DFT results

According to GGA-PBEsol, a neutral vacant Sb site (site 2 of 4) in GaAl$_{5}$P$_{2}$Sb$_{4}$ in No. 8 (36-atom supercell, elemental reference states) (remark: doubtful) has a formation energy of 2.34 eV. According to GGA-PBEsol, the (11$\bar{2}$0) surface plane of CaZn$_{2}$Sb$_{2}$ in No. 164 (film thickness 4.5 Å) (remark: doubtful: it includes the strain energy of another functional's geometry) has a surface energy of 0.57 J/m². According to PET-OMat-S (machine-learned potential), La$_{2}$Ni$_{3}$PdZn$_{3}$Ge$_{3}$ in No. 156 has a bulk modulus of 94 GPa. According to PBEsol+D3(BJ), a 2D sheet of ordered In$_{0.5}$Ga$_{0.5}$Se in No. 156 (3-layer slab) (remark: doubtful) has an electron affinity of 4.39 eV. At the vdW-DF level, Hf replacing Nb (site 1 of 2) in TiNb$_{2}$N$_{3}$ in No. 63 (25% Hf-doped) shows a density of states within about 0.4 eV of the Fermi level of 0.418 states/eV per atom. According to r2SCAN+D3(BJ), a 2D sheet of ordered W$_{0.5}$Mo$_{0.5}$STe in No. 8 (2-layer slab) (remark: doubtful) has an ionization energy of 3.30 eV. At the GGA-PBEsol level, Sc$_{2}$Pd$_{3}$Al$_{3}$ in No. 115 shows a lattice constant a of 3.914 Å and a lattice constant c of 8.422 Å. According to GGA-PBEsol, a neutral Se-on-S antisite (site 3 of 4) in a sheet of Sn$_{3}$S$_{4}$Se$_{2}$ (27-atom supercell) has a height between the outermost atoms of 3.300 Å, a mean outward shift of the defect site's first shell of neighbours of 0.006 Å and a largest shift of a host atom of 0.024 Å. According to HSEsol, Zn$_{3}$S$_{2}$Se in No. 156 has a computed band gap of 2.67 eV. At the LDA level, Ga replacing Zn in ordered Mg$_{0.5}$Zn$_{0.5}$O in No. 166 (1-in-8 replacement) (remark: doubtful: it includes the strain energy of another functional's geometry) shows a substitution energy of 0.97 eV. According to LDA, a neutral vacant Mg site in MgScB$_{4}$ in No. 47 (24-atom supercell) has a density of states within about 0.4 eV of the Fermi level of 0.208 states/eV per atom. According to PET-OMAD-S (machine-learned potential), the (110) surface plane of AgCdSb in No. 216 (film thickness 6.9 Å) has a surface energy of 0.61 J/m². At the GGA-PBE level, a neutral Sn vacancy (site 1 of 2) in Sn3SiO8 in C2/m (36-atom cell, from the pure elements) shows a formation energy of 10.03 eV. According to PET-MAD-S 1.6 (machine-learned potential), CdHgTe2 in P-4m2 has a shear modulus (Hill average) of 9.24 GPa, a Young's modulus (Hill average) of 25.64 GPa, an energy of mixing from CdTe and HgTe in the F-43m structure of 0.950 meV/atom, a Poisson's ratio (Hill average) of 0.388, a longitudinal speed of sound in a polycrystal of 2.749 km/s and a transverse speed of sound in a polycrystal of 1.177 km/s. According to GGA-PBE, a neutral As vacancy in SrAgNiAs2 in I-4m2 (under +2% of biaxial strain in the (001) plane, 25-atom cell, from the pure elements) (remark: doubtful: it includes the strain energy of another functional's geometry) has a formation energy of -0.32 eV. At the LDA level, a 2D sheet of CdI2-type magnesium iodide in No. 164 (3-layer slab) shows an electron affinity of 2.79 eV.